First-principles data

With PBEsol, we obtain for Ru on the Si site at the (131) twin boundary in C54 TiSi2 (1 solute atom per 0.73 nm², axes chosen with a < b < c) (remark: not checked against measurements) an E_seg at the most stable segregation site, relative to a substitutional site in bulk TiSi2 (negative if bound) of -1.42 eV.